Computed values

compound  symmetry  system  method  remark  result
Y interstitial in a-Cu$_{50}$Ta$_{50}$  -  geometry-optimized from the largest cavities, site average  r2SCAN meta-GGA  not checked against measurements; a learned potential made the glass  solution energy (against bulk Y) 0.89 eV
tetragonal IrO$_2$  P4$_2$/mnm  B in an interstitial position ($\mathrm{B_{i}}$), most favorable B site, 4-fold coordinated by O, μ_B = μ(α-rhombohedral B)  RPBE on rescaled r²SCAN geometries  not checked against measurements  solution energy (without zero-point energy) -0.14 eV
Ni3Al  Pm-3m  N trapped at a vacancy of Ni, N next to 5 Ni, including the vacancy's formation, N taken from N2 gas, removed Ni referred to the pure element  r2SCAN meta-GGA  not checked against measurements; run without spin, though r2SCAN would give the crystal moments  solution energy (without zero-point energy) 0.98 eV; solution energy (with zero-point energy) 1.02 eV
tetragonal Ru$_2$Al$_3$  I4/mmm  Rh incorporated on the Al sublattice ($\mathrm{Rh_{Al}}$), lowest-energy inequivalent site, rich limits bounded by the elemental phases or spontaneous vacancy formation, competing compounds not considered  PBEsol on r²SCAN geometries  not checked against measurements  solution energy (Ru-rich, Rh from bulk Rh) 0.63 eV; solution energy (Al-rich, Rh from bulk Rh) 1.75 eV
V interstitial in a-W$_{39}$Si$_{23}$N$_{38}$  -  geometry-optimized from the largest cavities, site average  r2SCAN meta-GGA  not checked against measurements; a learned potential made the glass; the glass settled further at some sites  solution energy (against bulk V) -0.79 eV
ZrC  Fm-3m  Co on C's site  optB86b-vdW on r²SCAN geometries  not checked against measurements  solution energy (against bulk Co and diamond) 4.45 eV
trigonal Ni$_2$Al$_3$  P-3m1  Ru incorporated on the Al sublattice ($\mathrm{Ru_{Al}}$), lowest-energy inequivalent site  PBEsol on r²SCAN geometries  not checked against measurements  solution energy (against bulk Ru and bulk Al) 2.07 eV
CoSi2  Fm-3m  B trapped at a vacancy of Co, B next to 8 Si, including the vacancy's formation, B taken from α-rhombohedral B, removed Co referred to the pure element  r2SCAN meta-GGA  not checked against measurements  solution energy (without zero-point energy) 1.40 eV